First-principles data

Within rVV10, TiCoGe (space group P-62m) is found to have a spin polarisation near the Fermi level of 13.74 % and a largest on-site spin moment of 0.281 Bohr magnetons.

Within r²SCAN+D3(BJ), As₂OSeS (space group P1) is found to have a cell volume per atom of 21.6 Å³ per atom.

Within PBEsol, SrCaSe<sub>6</sub> (space group P-4) (remark: doubtful) is found to have an average ε<sub>∞</sub> of 11.90 and a directionally averaged long-wavelength refractive index of 3.450.

Within HSE06, K<sub>2</sub>Li<sub>2</sub>ZrTe<sub>4</sub> (space group C222) is found to have a theoretical direct gap E<sub>g</sub>,dir of 2.184 eV.

Within r2SCAN, LaFeF<sub>6</sub> (space group Fm-3m) ((110) in-plane biaxial strain of +1.6%) is found to have a cell volume per atom of 19.7 Å³ per atom.

Within r²SCAN+D3(BJ)-ATM, HgGaSbTe (space group R3m) is found to have a cell volume per atom of 31.5 Å³ per atom.

Be<sub>3</sub>ZnTe<sub>4</sub> (space group P-43m) was studied in PET-OMAD-S+D3(BJ) (machine-learned potential), where its isotropic average of the lattice thermal conductivity tensor at 300 K equals 31.58 W m-1 K-1 and its mean κ<sub>lat</sub> of the monoisotopic crystal at T = 300 K equals 36.08 W m-1 K-1.

calcium hafnate (space group R-3) was studied in HSE06+BSE, where its exciton binding energy (lowest direct state) equals 0.848 eV, its photon energy of the first optically allowed exciton resonance equals 5.902 eV and its refractive index at 589 nm including excitonic effects equals 2.017.

MgGaTlSe<sub>2</sub>Te<sub>2</sub> (space group C2) was studied in PET-MAD-S 1.6 (machine-learned potential), where its cell volume per atom equals 30.7 Å³ per atom.

Within PBEsol, Na3Ag3Sb2 (space group R-3m) is found to have a formation enthalpy of -0.24 eV/atom.

Within SevenNet-0+D3(BJ) (machine-learned potential), Sn<sub>4</sub>SiGe<sub>3</sub> (space group Cm) (uniaxial [001] strain of -0.5%) is found to have an E<sub>strained</sub> − E<sub>unstrained</sub> of 0.077 meV per atom and a longitudinal stress in uniaxial tension (+) or compression (−) of -0.176 GPa.

Ta<sub>2</sub>Ru (space group P-3m1) was studied in HSE06, where its formation enthalpy equals -0.44 eV/atom.

Within LDA, PbTiF<sub>6</sub> (space group Fm-3m) is found to have a directionally averaged hole effective mass (harmonic mean) of 0.643 m_e, a G<sub>H</sub> of 20.10 GPa, a Hill-averaged Young's modulus of 54.61 GPa, a stiffness matrix element C11 of 162.1 GPa and a stiffness matrix element C12 of 15.53 GPa.

Within r²SCAN-L, Ga<sub>2</sub>BAlN<sub>3</sub>As (space group Pm) is found to have a cell volume per atom of 11.9 Å³ per atom.

Within SevenNet-l3i5 (machine-learned potential), Cd<sub>4</sub>Zn<sub>3</sub>S<sub>6</sub>Se (space group R3m) is found to have a G<sub>H</sub> of 17.32 GPa, a Hill-averaged Young's modulus of 47.17 GPa, a stiffness matrix element C11 of 81.06 GPa, a stiffness matrix element C12 of 42.76 GPa, a stiffness matrix element C13 of 40.44 GPa and a stiffness matrix element C33 of 105.5 GPa.

Within r2SCAN, Ge<sub>3</sub>Sn (space group R3m) is found to have a density ρ of 5.403 g cm⁻³, an average distance from each atom to its closest neighbor of 2.510 Å, a cell length a of 4.180 Å, a unit-cell parameter c of 20.51 Å and an average distance from the Sn site to its 4 nearest neighbors of 2.611 Å.

Li<sub>4</sub>NI (space group R-3m) was studied in PBEsol, where its formation enthalpy equals -0.72 eV/atom.

In<sub>2</sub>SeS (space group Cm) (uniaxial [010] strain of -2%) was studied in MACE-MPA-0+D3(BJ) (machine-learned potential), where its E<sub>strained</sub> − E<sub>unstrained</sub> equals 1.821 meV per atom and its longitudinal stress in uniaxial tension (+) or compression (−) equals -1.173 GPa.

Within PBE0-1/3, Zn<sub>2</sub>STe (space group P3m1) is found to have a cell volume per atom of 24.2 Å³ per atom.

SrTiPt<sub>2</sub>Ga (space group I-4m2) was studied in rSCAN, where its near-Fermi-level density of states (DOS, window half-width ≈ 0.2 eV) equals 0.947 states/eV per atom.

As measured, CdO (phase not stated) has a band gap of 0.84 eV (indirect). Within PBEsol, cadmium oxide (space group P4<sub>2</sub>/mnm) is found to have a theoretical band gap of 0.00 eV.

ZnTa<sub>2</sub>N<sub>4</sub> (space group Fd-3m) was studied in HISS, where its cell volume per atom equals 11.8 Å³ per atom.

Within DD-RSH-CAM, HfZrTiS6 (space group Cm) (-1.2% uniaxial strain along [010]) is found to have a theoretical band gap of 1.39 eV.

Within LDA, CuAlBr4 (space group I-4) is found to have an average electron effective mass of 0.29 m_e.

Within PBEsol, V<sub>4</sub>CrW (space group P2/m) is found to have a density ρ of 9.306 g cm⁻³, an average distance from each atom to its closest neighbor of 2.540 Å, an average distance between Cr and its 14 nearest neighbours of 2.744 Å and an average distance between W and its 14 nearest neighbours of 2.746 Å.

Within r2SCAN, CuHg2GaSe4 (space group I-4) is found to have a formation enthalpy of -0.42 eV/atom.

Within PBEsol, ZrVSn (space group I4/mmm) is found to have a cell volume per atom of 19.1 Å³ per atom.

Ti<sub>3</sub>TaIn<sub>2</sub>C<sub>2</sub> (space group P3m1) was studied in LDA, where its near-Fermi-level density of states (DOS, window half-width ≈ 0.2 eV) equals 0.369 states/eV per atom.

Within r2SCAN, Ba5Ta4O15 (space group P-3m1) (+2% biaxial strain in the (0001) plane) is found to have an ε<sub>⊥</sub> (normal to the (0001) plane) of -1.409 %.

Within PET-OMAD-S (machine-learned potential), La<sub>2</sub>ScSnN (space group P4/mmm) (remark: without LO-TO splitting) is found to have an ω<sub>max</sub>(Γ) of 358 cm^-1.

As measured, MgAl2O4 (Fd-3m) has a thermal conductivity of 0.15 W/(cm K) (spinel, single crystal, 298 K). Within PBEsol, normal spinel magnesium aluminate is found to have an isotropic average of the lattice thermal conductivity tensor at 300 K of 34.22 W m-1 K-1 and a mean κ<sub>lat</sub> of the monoisotopic crystal at T = 300 K of 34.63 W m-1 K-1.

Within LDA, ScNaS2 (space group R-3m) is found to have a formation enthalpy of -2.01 eV/atom.